DFT results

According to r²SCAN, MnNi2AuN (P4/mmm) has a reflectivity at 450 nm of 47 %, a reflectivity at 550 nm of 48 %, a reflectivity at 633 nm of 48 % and a reflectivity at 650 nm of 48 %.
According to r²SCAN, TiNbAl2 (P4/mmm) has a reflectivity at 450 nm of 48 %, a reflectivity at 550 nm of 49 %, a reflectivity at 633 nm of 52 % and a reflectivity at 650 nm of 53 %.
According to r²SCAN, SrIrPdIn2 (P4/nmm) has a reflectivity at 450 nm of 54 %, a reflectivity at 550 nm of 58 %, a reflectivity at 633 nm of 62 % and a reflectivity at 650 nm of 62 %.
At the r²SCAN level, K2Pd3Ag (R-3m) shows a reflectivity at 450 nm of 48 %, a reflectivity at 550 nm of 51 %, a reflectivity at 633 nm of 54 % and a reflectivity at 650 nm of 55 %.
According to r²SCAN, Ti2InC (P63/mmc) has a reflectivity at 450 nm of 46 %, a reflectivity at 550 nm of 52 %, a reflectivity at 633 nm of 52 % and a reflectivity at 650 nm of 52 %.
At the r²SCAN level, Sr2Pd4CuP3 (P-4m2) shows a reflectivity at 450 nm of 44 %, a reflectivity at 550 nm of 51 %, a reflectivity at 633 nm of 47 % and a reflectivity at 650 nm of 47 %.
At the r²SCAN level, BaMgAg2Au (Imm2) shows a reflectivity at 450 nm of 58 %, a reflectivity at 550 nm of 67 %, a reflectivity at 633 nm of 68 % and a reflectivity at 650 nm of 69 %.
According to r²SCAN, Pd6AuAl (P4/mmm) has a reflectivity at 450 nm of 57 %, a reflectivity at 550 nm of 61 %, a reflectivity at 633 nm of 64 % and a reflectivity at 650 nm of 65 %.
At the r²SCAN level, Ca2Ga6Al (P-3m1) shows a reflectivity at 450 nm of 67 %, a reflectivity at 550 nm of 69 %, a reflectivity at 633 nm of 66 % and a reflectivity at 650 nm of 66 %.
According to r²SCAN, Ti2NbP2 (P4/mbm) has a reflectivity at 450 nm of 46 %, a reflectivity at 550 nm of 49 %, a reflectivity at 633 nm of 52 % and a reflectivity at 650 nm of 53 %.
According to r²SCAN, AuZn2Sn (Cm) has a reflectivity at 450 nm of 70 %, a reflectivity at 550 nm of 72 %, a reflectivity at 633 nm of 74 % and a reflectivity at 650 nm of 74 %.
At the r²SCAN level, Pd2PtSn4 (R-3m) shows a reflectivity at 450 nm of 62 %, a reflectivity at 550 nm of 60 %, a reflectivity at 633 nm of 57 % and a reflectivity at 650 nm of 57 %.
At the r²SCAN level, La2Pt4Zn3Ga (P-4m2) shows a reflectivity at 450 nm of 49 %, a reflectivity at 550 nm of 46 %, a reflectivity at 633 nm of 59 % and a reflectivity at 650 nm of 59 %.
At the r²SCAN level, Y2CuGa2 (C2/m) shows a reflectivity at 450 nm of 41 %, a reflectivity at 550 nm of 44 %, a reflectivity at 633 nm of 55 % and a reflectivity at 650 nm of 56 %.
According to r²SCAN, Zr2FeZn (P4/mmm) has a reflectivity at 450 nm of 51 %, a reflectivity at 550 nm of 51 %, a reflectivity at 633 nm of 49 % and a reflectivity at 650 nm of 49 %.
According to r²SCAN, Sc5Ni4Ge4Si2 (Immm) has a reflectivity at 450 nm of 48 %, a reflectivity at 550 nm of 50 %, a reflectivity at 633 nm of 51 % and a reflectivity at 650 nm of 50 %.
According to r²SCAN, MgPd2 (Pnma) has a reflectivity at 450 nm of 55 %, a reflectivity at 550 nm of 61 %, a reflectivity at 633 nm of 64 % and a reflectivity at 650 nm of 64 %.
At the r²SCAN level, TaNiCu2 (Pmmn) shows a reflectivity at 450 nm of 52 %, a reflectivity at 550 nm of 54 %, a reflectivity at 633 nm of 53 % and a reflectivity at 650 nm of 54 %.
According to r²SCAN, Pd3Sn2Ge (P21/m) has a reflectivity at 450 nm of 59 %, a reflectivity at 550 nm of 65 %, a reflectivity at 633 nm of 65 % and a reflectivity at 650 nm of 65 %.
At the r²SCAN level, La2AuAl (P21/m) shows a reflectivity at 450 nm of 50 %, a reflectivity at 550 nm of 59 %, a reflectivity at 633 nm of 59 % and a reflectivity at 650 nm of 59 %.
At the r²SCAN level, Ir4PdAl5 (P4/mmm) shows a reflectivity at 450 nm of 38 %, a reflectivity at 550 nm of 46 %, a reflectivity at 633 nm of 53 % and a reflectivity at 650 nm of 54 %.
At the r²SCAN level, YMg3Ag2 (P6/mmm) shows a reflectivity at 450 nm of 60 %, a reflectivity at 550 nm of 59 %, a reflectivity at 633 nm of 61 % and a reflectivity at 650 nm of 62 %.
At the r²SCAN level, BaRu2C2 (Fddd) shows a reflectivity at 450 nm of 49 %, a reflectivity at 550 nm of 48 %, a reflectivity at 633 nm of 45 % and a reflectivity at 650 nm of 45 %.
At the r²SCAN level, Ca2RhGe2 (C2/m) shows a reflectivity at 450 nm of 43 %, a reflectivity at 550 nm of 44 %, a reflectivity at 633 nm of 44 % and a reflectivity at 650 nm of 43 %.
According to r²SCAN, SrNi2Ge (P63/mmc) has a reflectivity at 450 nm of 47 %, a reflectivity at 550 nm of 42 %, a reflectivity at 633 nm of 49 % and a reflectivity at 650 nm of 51 %.
At the r²SCAN level, Sc5Pt4Cu (P4/mmm) shows a reflectivity at 450 nm of 21 %, a reflectivity at 550 nm of 47 %, a reflectivity at 633 nm of 63 % and a reflectivity at 650 nm of 65 %.
According to r²SCAN, Mg6Ir (Cmcm) has a reflectivity at 450 nm of 65 %, a reflectivity at 550 nm of 64 %, a reflectivity at 633 nm of 68 % and a reflectivity at 650 nm of 68 %.
At the r²SCAN level, Cu4BiP10 (R3m) shows a reflectivity at 450 nm of 41 %, a reflectivity at 550 nm of 38 %, a reflectivity at 633 nm of 39 % and a reflectivity at 650 nm of 39 %.
At the r²SCAN level, La3Mn2N6 (I4/mmm) shows a reflectivity at 450 nm of 34 %, a reflectivity at 550 nm of 33 %, a reflectivity at 633 nm of 33 % and a reflectivity at 650 nm of 33 %.
At the r²SCAN level, Sr2MgCu3Sn4 (P-4m2) shows a reflectivity at 450 nm of 43 %, a reflectivity at 550 nm of 36 %, a reflectivity at 633 nm of 46 % and a reflectivity at 650 nm of 49 %.
According to r²SCAN, PrCrGe3 (P63/mmc) has a reflectivity at 450 nm of 54 %, a reflectivity at 550 nm of 56 %, a reflectivity at 633 nm of 54 % and a reflectivity at 650 nm of 54 %.
At the r²SCAN level, Pd4InBi (C2/m) shows a reflectivity at 450 nm of 50 %, a reflectivity at 550 nm of 61 %, a reflectivity at 633 nm of 66 % and a reflectivity at 650 nm of 66 %.